We ran LDA on HfTiSiGe in Pmmm (remark: doubtful: it includes the strain energy of another functional's geometry) and found that its energy of mixing from Ti2SiGe and Hf2SiGe in the Pmmm structure is 29.74 meV/atom.